First-principles data

compound & symmetry & system & method & remark & result & observed \\
\hline
orthorhombic platinum titanium oxide Pt2TiO6 & Pnnm & - & r2SCAN+U & - & lattice thermal conductivity along the a axis at 300 K from the Boltzmann transport equation with r2SCAN+U 14.06 W m⁻¹ K⁻¹; lattice thermal conductivity along the b axis at 300 K (BTE, r2SCAN+U) 17.38 W m⁻¹ K⁻¹; κph ∥ c (300 K, BTE, r2SCAN with Hubbard U) 41.39 W m⁻¹ K⁻¹; phonon thermal conductivity κph in the direction where it is highest, from the Boltzmann equation with r2SCAN+U at 300 K 41.39 W m⁻¹ K⁻¹; thermal-conductivity-weighted median phonon mean free path Λ50 at 300 K (Boltzmann transport, r2SCAN with Hubbard U) 71.0 nm; directionally averaged isotopically pure lattice thermal conductivity κ_lat at 300 K from the Boltzmann transport equation with r²SCAN+U 24.45 W m⁻¹ K⁻¹ & - \\
Be2GaF7 & R-3 & - & DFT-r2SCAN & - & formation energy from the elements -3.3 eV per atom & - \\
rhombohedral bismuth iridium oxide Bi6IrO12 & R-3 & - & DFT-r2SCAN & - & largest atomic magnetic moment 1.01 Bohr magnetons; saturation magnetisation μ_0M_s 0.00 T; ferromagnetic stabilization energy relative to the lowest competing magnetic order -83 meV per magnetic atom & - \\
monoclinic In5AsSe6 & C2 & - & r2SCAN+rVV10 & - & rigidity modulus 17 GPa; Young's modulus (Y) 42 GPa & - \\
monoclinic vanadium sulfide VS3 & P2_1/m & - & Boltzmann equation in r2SCAN+rVV10 & - & off-diagonal share of the lattice thermal conductivity at 300 K from r2SCAN Boltzmann transport 1.75 %; mean phonon Γ/ω at 300 K (r2SCAN BTE) 2.01 % & - \\
triclinic K2Ge2S5·H2O & P1 & - & DFT-HSE06 & - & calculated minimum direct band gap 3.98 eV & - \\
orthorhombic CuTa2O6 (copper(II) tantalate) & Pbcn & temperature: 300 & r2SCAN+U & without scattering by spins & phonon thermal conductivity κph in the direction where it is highest, from the Boltzmann equation with r2SCAN+U at 300 K 5.77 W m⁻¹ K⁻¹; directionally averaged isotopically pure lattice thermal conductivity κ_lat at 300 K from the Boltzmann transport equation with r²SCAN+U 4.98 W m⁻¹ K⁻¹; lattice thermal conductivity along the a axis at 300 K from the Boltzmann transport equation with r2SCAN+U 3.47 W m⁻¹ K⁻¹; lattice thermal conductivity along the b axis at 300 K (BTE, r2SCAN+U) 5.77 W m⁻¹ K⁻¹; κph ∥ c (300 K, BTE, r2SCAN with Hubbard U) 5.59 W m⁻¹ K⁻¹ & - \\
hexagonal K3Ta3O6(BO3)2 (0001) surface & P-62m & - & DFT-r2SCAN & - & surface energy γ 1.0 J/m2 & - \\
monoclinic sodium silver copper oxide Na3AgCu4O8 & P2/m & - & r2SCAN+U & - & theoretical density 5.07 g/cm3; E_hull (compound itself excluded from the hull) 32 meV per atom & - \\
tetragonal yttrium magnesium silicide YMg2Si2 & P4/mmm & spin-orbit: if heavy & linear response in r2SCAN & - & electron-phonon coupling strength 0.33 & - \\
rhombohedral bismuth tungsten oxide Bi6WO12 & R-3 & temperature: 900, bands: hse06, carriers: electrons, doping: 19 & AMSET without the carriers' screening of phonons (r2SCAN's bands fitted to HSE06's, without spin-orbit coupling) & - & n-type Seebeck coefficient S (10¹⁹ cm⁻³, 900 K, AMSET) -570 uV/K; n-type PF_max at 900 K calculated with AMSET 6.8 μW/(cm K²); AMSET power factor at 900 K and optimal electron doping along the most favourable axis 7.9 μW/(cm K²); AMSET peak σS² along the most favourable axis divided by σS² along the least favourable axis at equal n-type doping and 900 K 1.7; peak n-type ZT at 900 K with an assumed lattice thermal conductivity 0.51 & - \\
monoclinic silver zinc oxide Ag2ZnO2 & P2_1/c & - & strained cells' stresses (r2SCAN) & - & longitudinal modulus used as AMSET input 105 GPa & - \\
wurtzite HgSe & P63mc & - & r2SCAN+D4 & - & formation energy from the elements -0.2 eV per atom & HgSe (cubic, F-43m): formation enthalpy -59 kJ/mol, or -0.306 eV/atom \\
Pt2SiS6 & P-31m & - & r2SCAN+rVV10 & - & calculated band gap 1.4 eV & - \\
orthorhombic Sc2Mg3Ni2Cu3Sb5 & Imm2 & - & DFT-r2SCAN & - & formation energy from the elements -0.6 eV per atom & - \\
Mg3NiO4 & I4/mmm & - & r2SCAN+U+rVV10 & - & bulk modulus B 181 GPa & - \\